Compound; Space group; Case; Theory; Remark; Result
Ca2ScPd4Ge3; P-4m2; -; DFT (r2SCAN); -; heat of formation -0.8 eV/atom
RhZn2Ga; P21/m, #11; -; DFT (PBEsol); -; DOS within ~0.2 eV of EF 0.378 states/eV per atom
Pb5S2I6; C2/m, #12; free-standing 2D crystal, thickness 1 layer; r²SCAN+rVV10; -; E_vac − E_CBM 3.5 eV
BaSrPt2Al12; I4/mmm; -; DFT (LDA); doubtful: it includes the strain energy of another functional's geometry; energy of mixing ΔE_mix (reference states: BaPtAl6 and SrPtAl6, both in space group P4/mmm) 0.493 meV atom⁻¹
PtTiNb2S8; P3m1, #156; substitutional Zr impurity at the Nb site (site 2 of 2), 1 out of 8; HISS; -; DOS within ~0.4 eV of EF 0.238 states/eV per atom
Hf5TiC3N3; P3m1; neutral N vacancy (site 3 of 3), 36-atom cell; hybrid DFT (HSE06); -; DOS within ~0.4 eV of EF 0.211 states/eV per atom
CoNiB2; Pmc21, #26; -; r²SCAN+rVV10; -; "DOS within ~0.4 eV of EF 0.474 states/eV per atom; energy of mixing ΔE_mix (reference states: CoB and NiB, both in space group Pnma) 14.44 meV atom⁻¹"
Mg2Hf2Ti; I4/mmm, #139; neutral H interstitial, supercell of 25 atoms; DFT (r2SCAN); -; maximum displacement of a host atom from its unrelaxed position 0.061 Å